Simulation summary

crystal; space group; case; theory; remark; result
alpha-silver(II) fluoride; -; 2D form, 2-layer-thick film; r2SCAN+rVV10; -; density of states within about 0.2 eV of the Fermi energy 0.516 states/eV per atom
W4Cr; R-3m; -; PET-OMat-S (machine-learned potential); -; bulk modulus B 275 GPa
WTeS; C2/m; 2D form, 2-layer-thick film; PBE+D3(BJ); -; cleaving energy 0.56 J/m2
(110)-oriented half-Heusler HfPtGe surface; F-43m; slab thickness = 10.8 Å; DFT (PBEsol); doubtful: the gap is so narrow that the bands may be crossed or inverted; calculated minimum vertical band gap 0.151 eV